{"compound": "In5Ag", "space_group": "Cmmm", "method": "HSE06", "remark": "doubtful: it includes the strain energy of another functional's geometry", "ΔHf [eV/atom]": 0.02}
{"compound": "SnRuSc2", "space_group": "P4/mmm", "method": "PBEsol", "ΔHf [eV/atom]": -0.64}
{"compound": "Nb4MnFe5Al2", "space_group": "Amm2", "method": "PET-OMat-S (machine-learned potential)", "ΔHf [eV/atom]": -0.28}
{"compound": "La8AsP3Se4", "space_group": "C2", "method": "AM05", "remark": "doubtful: it includes the strain energy of another functional's geometry", "ΔHf [eV/atom]": -1.85}
{"compound": "Zr5HfC4N2", "space_group": "C2/m", "method": "PBEsol", "ΔHf [eV/atom]": -1.33}
{"compound": "Ti4CaSrBa2O12", "space_group": "I4mm", "method": "vdW-DF-cx", "remark": "doubtful: it includes the strain energy of another functional's geometry", "ΔHf [eV/atom]": -3.49}
{"compound": "Sb2H8IBr", "space_group": "P4mm", "method": "vdW-DF-C09", "ΔHf [eV/atom]": -0.06}
{"compound": "Cu5Ag2", "space_group": "I4/mmm", "method": "vdW-DF2", "remark": "doubtful: it includes the strain energy of another functional's geometry", "ΔHf [eV/atom]": 0.15}
{"compound": "Pt4Ta", "space_group": "I4/m", "method": "OFR2", "remark": "doubtful: it includes the strain energy of another functional's geometry", "ΔHf [eV/atom]": -0.57}
{"compound": "Cd5SeTe4", "space_group": "I-4m2", "method": "MACE-MPA-0 (machine-learned potential)", "ΔHf [eV/atom]": -0.51}
{"compound": "Nb2Au12ZnNi", "space_group": "I4/mmm", "method": "MS-B86bl", "remark": "doubtful: it includes the strain energy of another functional's geometry", "ΔHf [eV/atom]": 0.03}
{"compound": "Pd3CuIn2", "space_group": "P4/mmm", "method": "r²SCAN+SOC", "ΔHf [eV/atom]": -0.44}
{"compound": "Cd4Sn4S4Te3Se", "space_group": "Fmm2", "method": "LDA", "remark": "doubtful: it includes the strain energy of another functional's geometry", "ΔHf [eV/atom]": -0.45}
{"compound": "Al8GaInN10", "space_group": "P4/m", "method": "PET-OMat-S (machine-learned potential)", "ΔHf [eV/atom]": -0.92}
{"compound": "Ag5Pt4", "space_group": "I4/mmm", "method": "r²SCAN+SOC", "remark": "doubtful: it includes the strain energy of another functional's geometry", "ΔHf [eV/atom]": 0.02}
{"compound": "CuAg6Au5", "space_group": "Immm", "method": "PET-OMat-S (machine-learned potential)", "ΔHf [eV/atom]": -0.05}